Simulation summary

Task: estimate the GGA-PBEsol result for tetragonal GaZnSc2 [P4/mmm].
Answer: Debye characteristic temperature from elastic data 384.7 K